First-principles data

At the r2SCAN+rVV10 level, a Xe atom (bonded to Pd of the surface) of reacted XeF2 (split into Xe (on Pd) and 2 × F (on Pd)) on adsorbate-free Pd (111) facet (coverage 0.95 per nm²) (remark: other products may be lower) shows an adsorbate–surface Xe–Pd bond length of 2.94 Å and a vertical distance above the highest heavy atom of the adsorbate-free surface of 3.0 Å.